{"compound": "Ag3Cd", "space_group": "Pnnm, #58", "system": "ε_biax = +1% in the (100) plane, all other strains zero", "method": "PW91", "N(E) within ~0.2 eV of EF [states/eV per atom]": 0.276}
{"compound": "ErSb", "space_group": "Fm-3m, #225", "system": "at the lattice parameters of ErAs", "method": "DFT (PBEsol)", "remark": "doubtful: the run may have ended in a false, metastable or unconverged electronic or spin state", "N(E) within ~0.2 eV of EF [states/eV per atom]": 8.361, "Fermi-surface average of vF [10⁵ m/s]": 0.397, "spin polarisation of the electronic states near the Fermi level [%]": -95.20, "largest local spin magnetic moment μ_spin [μ_B]": 2.561, "measured": "unstrained ErSb (NaCl type): ordered moment 7 μB (for Er, low temperature, neutron diffraction)"}
{"compound": "Na2ReMoO6", "space_group": "R-3, #148", "method": "r2SCAN+rVV10", "N(E) within ~0.2 eV of EF [states/eV per atom]": 0.272}
{"compound": "TiNbRu4Al2", "space_group": "P4/mmm, #123", "system": "(001) plane strained biaxially by -2%", "method": "r2SCAN meta-GGA", "N(E) within ~0.2 eV of EF [states/eV per atom]": 0.552, "strain-induced change in total energy [meV/atom]": 16.21, "average in-plane stress (tensile positive) [GPa]": -9.017}